Simulation summary

At the GGA-PBEsol level, Al substituting for Cd (Al_Cd) in CdZn₅STe₅ in P3m1, No. 156 (1 in 4) (remark: doubtful: the moment doesn't fit the electron count, so bands are partly filled on this k-mesh) shows a computed largest Eg near the Fermi energy of 0.569 eV and a computed HOMO-LUMO energy gap ΔEHL of 0.000 eV.
According to PBE+D3(BJ), an isolated sheet of WMoS₃Se in Pm, No. 6 (1 layer) has a cleavage energy of 0.54 J m⁻².
At the LDA level, the (100) facet of Ni₂GaSb in Pmn2₁, No. 31 (3.6 Å film) shows a work function φ of 4.58 eV.
At the LDA level, the (100) facet of WGeSi in I4mm, No. 107 (9.9 Å film) shows an electronic density of states near the Fermi level (within about 0.2 eV) of 0.558 states/eV per atom.
At the GGA-PBE level, Bi substituting for Te (Bi_Te) in α-germanium telluride in R3m, No. 160 (1 in 16) shows a cell length a of 4.214 Å, a cell parameter along the c axis of 10.88 Å, an average distance from the dopant site to its 3 nearest neighbors of 2.890 Å and a volume change per atom of -0.510 %.
At the r²SCAN level, the (010) facet of In₄GaAs₂Sb₃ in Cm, No. 8 (6.7 Å film) shows an electron affinity of 4.42 eV.
According to r²SCAN, the (100) facet of orthorhombic ruthenium diboride (10.0 Å film) has an electronic density of states near the Fermi level (within about 0.2 eV) of 0.266 states/eV per atom.
According to r²SCAN, the (0001) facet of Pt₃In₂ in P6₃/mmc, No. 194 (20.6 Å film) has a work function φ of 4.76 eV.
At the MACE-MPA-0 (machine-learned potential) level, InAlB₄N₆ in Cm, No. 8 shows a formation enthalpy of -0.60 eV atom⁻¹.
At the rev-vdW-DF2 level, the (010) facet of orthorhombic magnesium silicon nitride in Pna2₁, No. 33 (16.2 Å film) shows an ionisation energy of 5.74 eV.
At the GGA-PBE level, the (112̄0) facet of wurtzite zinc sulphide in P6₃mc, No. 186 (5.7 Å film) shows a computed Eg of 2.89 eV. As measured, bulk ZnS (2H, P63mc) has a band gap of 3.89 eV.
At the GGA-PBE level, a neutral Zr-site vacancy (V_Zr) in HfZrC₂ in Pmmn, No. 59 (32-atom cell) shows an electronic density of states near the Fermi level (within about 0.4 eV) of 0.251 states/eV per atom.